DFT results

With DFT (PBE), we obtain for rhombohedral ordered Ga0.5Al1.5S3 [R3] an ε_s of 18.7.